First-principles data

Calculations on 2H-stacked MoTe$_{2}$ (P63/mmc) in which vanadium substitutes for 3.12% of the molybdenum atoms (impurity density 4.1×10²⁰ cm⁻³) (bulk layered structure, periodically repeated neutral impurities, r2SCAN+rVV10 lattice of the pure host, spin-orbit coupling not included) with TASK on r2SCAN+rVV10 geometries (remark: not checked against measurements; the sampled k-points may miss some valleys) yield a Fermi energy measured down from the top of the valence band in the dopant-free host with as many holes and a uniform neutralizing background of 0.114 eV. With r2SCAN+rVV10, we obtain for the etch step SF4(g) → F (on 1 Mg) + SF3 (on 2 Mg and 1 O), with the surface's Mg-O parted (SF4 breaking its S-F bond) on bare MgO(100) (1.41 nm² cell) (remark: the saddle covers only a later part of the step) a zero-point energy difference, transition state minus isolated reactants of 0.02 eV. Calculations on Sc on Hf's site near the interface of amorphous HfO2 on amorphous InGaZn4O7 (0.7 Å into the amorphous HfO2 from interface 1, at a site bonded to 5 O) with r²SCAN (remark: one site in one model; involves a charge at which the stack's own anions bond to each other; the same calculation in HSE06 missed its lab check) yield an ε(+1/-1) − E$_{VBM}$, a-InGaZn$_{4}$O$_{7}$ of 0.58 eV. Calculations on a substitutional Ir impurity in germanium (charge-neutral paramagnetic centers with 1 unpaired electron, N$_{def}$ = 1×10^20 cm^-3) with r2SCAN + T-matrix and Boltzmann transport (remark: this method missed its lab check; leaves out scattering by the defect's spin or reorientation) yield an average inverse phonon lifetime due to defects at 0.5 THz of 0.16 ns⁻¹, an average inverse phonon lifetime due to defects at 1 THz of 4.1 ns⁻¹, an average inverse phonon lifetime due to defects at 1.5 THz of 110 ns⁻¹, an average inverse phonon lifetime due to defects at 2 THz of 100 ns⁻¹, an average inverse phonon lifetime due to defects at 3 THz of 64 ns⁻¹ and an average inverse phonon lifetime due to defects at 4 THz of 20 ns⁻¹. With LAK on r2SCAN geometries, we obtain for a metal with a share of the trapped electrons at an O vacancy (charge 0) in amorphous InZnO_x (In/Zn = 1/5) (remark: such values missed their lab check, which had only other elements; a learned potential made the glass; some sites may ionize in a larger cell; some sites include a lasting rearrangement of the glass) an average absolute ¹¹⁵In quadrupole coupling constant C_Q over 11 sites occupied by In of 209 MHz, a ¹¹⁵In quadrupole coupling e²qQ/h (C_Q), smallest magnitude among 11 sites occupied by In of 76 MHz, a ¹¹⁵In nuclear quadrupole coupling constant C_Q (absolute value, maximum over 11 indium sites) of 354 MHz, a ¹¹⁵In NQCC (C_Q) magnitude scatter (1σ, N = 11 In sites) of 100 MHz, a ¹¹⁵In NMR quadrupolar coupling magnitude abs(C_Q), averaged over the 5 sites with 3 In–O bonds each of 291 MHz and a ¹¹⁵In NMR quadrupolar coupling magnitude abs(C_Q), averaged over the 5 sites with 4 In–O bonds each of 144 MHz. Calculations on AlClI$_{2}$* → AlClI* + I* on η2-CuAl(001) (Al/Cu-terminated, axis convention b < c < a) with r2SCAN+rVV10//rev-vdW-DF2 (remark: the same calculation in rev-vdW-DF2 missed its lab check) yield an energy barrier for the surface reaction from the adsorbed initial state of 0.45 eV and an energy of the activated complex relative to the reactant in the gas phase of -2.08 eV. Calculations on the aqueous oxidation of the Si-Ge bond of SiH(GeH3)(OH)-GeH3 (a cluster model of SiGe) by H2O2 with F⁻ (3 further explicit waters, etchant at 1 mol/L, its parts already together, multistep oxidation) with ωB97M-V/C-PCM//B3LYP-D4 (remark: this method missed its lab check; the change with temperature is unreliable; ωB97M-V's barriers for Ge and SiGe are far above those from measured etch rates) yield a log10(k$_{Eyring}$/s⁻¹) per bond at 80 °C with 1 mol/L pre-associated etchant of 2.5. With LDA on PBEsol geometries, we obtain for a random distribution of N on the Si sublattice of titanium monosilicide in Pnma (c = 6.2/100 per lattice site, or 12% relative to Si sites only) (remark: many defects may have changed form on relaxing) a N(E$_{F}$) of 0.48 states/(eV atom). With CCSD(T)//ωB97X-D3(BJ), we obtain for the gas-phase dissociative electron attachment e⁻ + BMe2(CH2Ph) → BMe(CH2Ph) + CH3⁻ (remark: not checked against measurements) a thermochemical threshold E$_{th}$(0 K) of 4.37 eV. Calculations on HNMe2 adsorbed on diamond(111), with one H on each top C atom (adsorbed without dissociation, 1.14/nm²) with r2SCAN+rVV10 (remark: not checked against measurements) yield an electronic adsorption energy ΔE$_{ads}$, exothermic negative of -0.29 eV. Calculations on ZrO$_{2}$ in the antipolar Pbca structure, dual-substituted on the cation sublattice with 6.25% Al and 6.25% V (σ = 0, single SQS configuration, Zr$_{28}$Al$_{2}$V$_{2}$O$_{64}$) with r2SCAN+rVV10 yield a Q$_{Bader}$(Al), mean of 2.60 e, a Q$_{Bader}$(Zr), mean of 2.69 e, a Q$_{Bader}$(V), mean of 2.34 e and a Q$_{Bader}$(O), mean of -1.33 e. Calculations on gaseous SnMe2Et (name: ethyldimethyltin) with binary-encounter-Bethe (BEB) theory on G0W0 levels//ωB97X-D3(BJ) (remark: not checked against measurements) yield a Maxwellian-averaged ionization rate coefficient at an electron temperature of 2 eV of 8.6e-16 m³/s, a Maxwellian-averaged ionization rate coefficient at an electron temperature of 3 eV of 5.4e-15 m³/s, a Maxwellian-averaged ionization rate coefficient at an electron temperature of 5 eV of 3e-14 m³/s and a Maxwellian-averaged ionization rate coefficient at an electron temperature of 10 eV of 1.4e-13 m³/s. With r2SCAN+rVV10, we obtain for a regular Hf–O bond near the interface of orthorhombic-phase Hf$_{0.5}$Zr$_{0.5}$O$_{2}$(100) on amorphous SiO$_{2}$ (0.2 Å into the orthorhombic Hf0.5Zr0.5O2 from interface 1, total charge 0, reaction: among the atoms of Hf-O + HF, a step that breaks Zr-O, Hf-O, Hf-O, Hf-O, Si-O and F-H and forms Zr-O, Hf-O, Hf-O, Si-F and O-H) (remark: one path at one site in one model; an end point may not be fully relaxed; not checked against measurements) a ΔE$_{IS}$ vs. neutral site + HF(g) of -0.61 eV. Calculations on Nb diffusion along the symmetric tilt grain boundary of hcp Ru with boundary plane (11-22) and tilt axis [1-100] with PBEsol (remark: the same calculation in r2SCAN missed its lab check) yield a Nb_Ru–V_Ru pair migration barrier along [1-100] of 2.33 eV and a Nb_Ru–V_Ru pair migration barrier along [11-2-3] of 1.72 eV. Calculations on In-site Be complexed with In-site Mg in indium(III) phosphide (most favourable atomic arrangement for each defect charge) with DD-r2SCAN yield a relaxation volume ΔV$_{rel}$ of the 0 charge state of -11.0 Å3, a lowest (most negative or least positive) strain derivative of the formation energy among defect orientations, (001) biaxial tension, q = 0 of 10 meV/%, a biaxial strain coefficient of the defect formation energy ((001) plane, tensile positive), highest value over all orientations, charge state 0 of 114 meV/%, a strain derivative of the defect formation energy for uniaxial stress along [110] (tensile strain positive), charge state 0, minimum over defect orientations of -1 meV/% and a strain derivative of the defect formation energy for uniaxial stress along [110] (tensile strain positive), charge state 0, maximum over defect orientations of 78 meV/%. Calculations on a regular As-As bond with added Cl near the interface of Al2O3 on As-terminated In0.5Ga0.5As(001) (1.2 Å into the In0.5Ga0.5As from interface 1, the upper As-terminated (001) face of In0.5Ga0.5As against Al2O3) with r²SCAN (remark: one site in one model; the passivant doesn't stay bonded at the defect; includes a wider rearrangement of the stack; not checked against measurements) yield an energy gain on capture of a free Cl atom (positive if bound) without change of the charge state 0 of 3.13 eV, an E$_{b}$ vs. free Cl atom (E$_{F}$ = E$_{V}$ of In$_{0.5}$Ga$_{0.5}$As, positive when bound) of 3.17 eV, an E$_{b}$ vs. free Cl atom (E$_{F}$ = E$_{v}$ + E$_{g}$/2 in In$_{0.5}$Ga$_{0.5}$As, > 0 if bound) of 3.26 eV and an E$_{b}$ vs. free Cl atom (E$_{F}$ = E$_{c}$ of In$_{0.5}$Ga$_{0.5}$As, > 0 if bound) of 3.36 eV.